Simulation summary

Calculations on wurtzite AlN with B on 4.17% of the cation sites and Lu on 4.17% of the cation sites (stress-free, one quasi-random Al44B2Lu2N48 cell, single domain) with HSE (remark: not checked against measurements) yield an elastic modulus C11 of 388 GPa, an elastic modulus C12 of 141 GPa, an elastic modulus C13 of 117 GPa, an elastic modulus C33 of 365 GPa and an elastic modulus C44 of 117 GPa.